RPBE//rev-vdW-DF2 gives an adlayer of CN on Ru(10-11) (0.93 nm² cell) an average formation energy per adsorbate at a coverage of 1.1 nm⁻², relative to gas-phase CH4, NH3 and H2 of 1.79 eV, an average formation energy per adsorbate at a coverage of 2.2 nm⁻², relative to gas-phase CH4, NH3 and H2 of 1.80 eV, an average formation energy per adsorbate at a coverage of 3.2 nm⁻², relative to gas-phase CH4, NH3 and H2 of 1.85 eV, an average formation energy per adsorbate at a coverage of 4.3 nm⁻², relative to gas-phase CH4, NH3 and H2 of 1.97 eV, an average formation energy per adsorbate at a coverage of 5.4 nm⁻², relative to gas-phase CH4, NH3 and H2 of 2.16 eV and an average formation energy per adsorbate at a coverage of 7.6 nm⁻², relative to gas-phase CH4, NH3 and H2 of 2.44 eV.

RPBE//rev-vdW-DF2 predicts that a CH3C adlayer on the Si-terminated PtSi(011) surface (axes b < a < c) (1.58 nm² cell) (remark: not checked against measurements; the surface itself rearranges; at best metastable in rev-vdW-DF2) has a mean formation energy per adsorbate at 5.1 per nm², against CH4(g) and H2(g) of 3.07 eV and a mean formation energy per adsorbate at 8.2 per nm², against CH4(g) and H2(g) of 3.36 eV.